Computed values

PET-MAD-S 1.6 (machine-learned potential) gives a neutral Hf vacancy defect in Hf1 K2 O6 Ta1 (Fm-3m) (relative to the pure elements, supercell of 40 atoms) a defect formation enthalpy ΔHf of 19.66 eV.

WC gives neutral Sc on the Au site in Au4 Sc1 Zn3 (P4/mmm) (relative to the pure elements, supercell of 32 atoms) (remark: doubtful: it includes the strain energy of another functional's geometry) a defect formation enthalpy ΔHf of 0.16 eV.

mBEEF predicts that neutral Co on the Ni site in Co1 Ni1 Si2 Ti2 (Pmc2_1) (relative to the pure elements, supercell of 24 atoms) (remark: doubtful: it includes the strain energy of another functional's geometry) has a defect formation enthalpy ΔHf of 0.20 eV.

rVV10 gives a neutral Se vacancy (site 5 of 9) in Hf4TaSSe9 (P1) (30-atom cell, from the pure elements) a defect formation enthalpy ΔHf of 3.02 eV.

DFT-LDA gives a neutral As vacancy defect in As3 La8 N1 P3 (R-3m) (relative to the pure elements, supercell of 30 atoms) (remark: doubtful: it includes the strain energy of another functional's geometry) a defect formation enthalpy ΔHf of 3.47 eV.

r²SCAN predicts that neutral Zr on the Te site in a sheet of S4 Te1 Zr1 (relative to the pure elements, supercell of 36 atoms) has a defect formation enthalpy ΔHf of -5.69 eV.

r²SCAN gives a neutral Si vacancy (site 1 of 2) in Sn2Si3C2Ge3 (C2) (30-atom cell, from the pure elements) a defect formation enthalpy ΔHf of 1.82 eV.

GGA-PBEsol predicts that neutral Pd on the Sn site in Ba1 P2 Pd4 Sn1 (P4/mmm) (relative to the pure elements, supercell of 32 atoms) has a defect formation enthalpy ΔHf of 1.78 eV.

r2SCAN+D4 predicts that a neutral In vacancy defect in Ag2 In1 Sr5 (Fmmm) (relative to the pure elements, supercell of 32 atoms) has a defect formation enthalpy ΔHf of 1.87 eV.

SevenNet-0 (machine-learned potential) predicts that a neutral Pd vacancy defect in Co1 Pd2 Sc4 Zn1 (R-3m) (relative to the pure elements, supercell of 32 atoms) has a defect formation enthalpy ΔHf of 1.90 eV.

GGA-PBEsol predicts that a neutral Co self-interstitial in Co1 F6 Hf1 (Fm-3m) (relative to the pure elements, supercell of 32 atoms) has a defect formation enthalpy ΔHf of 4.77 eV.

MS-PBEl gives a neutral In vacancy in Sc3Ir2In3 (P-62m) (24-atom cell, from the pure elements) (remark: doubtful: it includes the strain energy of another functional's geometry) a defect formation enthalpy ΔHf of 1.92 eV.

SevenNet-0 (machine-learned potential) gives a neutral P vacancy defect in Ag3 Cs3 P2 (R-3m) (relative to the pure elements, supercell of 32 atoms) a defect formation enthalpy ΔHf of 1.52 eV.

HSE gives a neutral Hg vacancy defect in ordered Mg0.5Hg0.5SnTe2 (P2/m) (relative to the pure elements, supercell of 32 atoms) (remark: doubtful: it includes the strain energy of another functional's geometry) a defect formation enthalpy ΔHf of 0.12 eV.

HSE gives a neutral Pd-on-Rh antisite (site 2 of 3) in Y6Rh5Pd (Cmmm) (36-atom cell, from the pure elements) (remark: doubtful: it includes the strain energy of another functional's geometry) a defect formation enthalpy ΔHf of 0.05 eV.

MACE-MPA-0 (machine-learned potential) predicts that neutral Sc on the Zr site in Sc1 Zr4 (C2/m) (supercell size: 30 atoms, chemical potential limit: Sc-rich) has a defect formation enthalpy ΔHf of 0.02 eV.

GGA-PBEsol predicts that a neutral Zr vacancy defect in L12 zirconium trialuminide (Pm-3m) (supercell size: 32 atoms, chemical potential limit: Al-rich) has a defect formation enthalpy ΔHf of -0.13 eV.

r2SCAN+rVV10 gives neutral H in an interstitial position in ordered Sn0.5Ge0.5O (P4/nmm) (relative to the pure elements, supercell of 32 atoms) (remark: doubtful) a defect formation enthalpy ΔHf of 1.24 eV.

r²SCAN gives a neutral Ba vacancy defect (next to 6 Au and 6 P) in Au2 Ba3 P4 Zn2 (P-3m1) (relative to the pure elements, supercell of 33 atoms) a defect formation enthalpy ΔHf of 3.50 eV.

DFT-LDA gives neutral Hf on the Ga site in C1 Ga1 Hf2 (R3m) (relative to the pure elements, supercell of 28 atoms) (remark: doubtful: it includes the strain energy of another functional's geometry) a defect formation enthalpy ΔHf of 1.71 eV.

PET-MAD-S 1.6 (machine-learned potential) gives neutral H in an interstitial position in Cu5 Rh2 (P-1) (supercell size: 28 atoms, chemical potential limit: Cu-rich) a defect formation enthalpy ΔHf of 0.16 eV.

optPBE-vdW gives a neutral W vacancy defect (site 2 of 3) in Hf1 N2 W3 (P4mm) (relative to the pure elements, supercell of 24 atoms) (remark: doubtful: it includes the strain energy of another functional's geometry) a defect formation enthalpy ΔHf of 2.19 eV.

r²SCAN gives a neutral Zn-on-Y antisite in YZnGa2 (P4/mmm) (32-atom cell, from the pure elements) a defect formation enthalpy ΔHf of 3.47 eV.

vdW-DF gives a neutral Ir vacancy defect in Ir1 O5 V1 (C2/c) (relative to the pure elements, supercell of 28 atoms) (remark: doubtful: it includes the strain energy of another functional's geometry) a defect formation enthalpy ΔHf of 5.05 eV.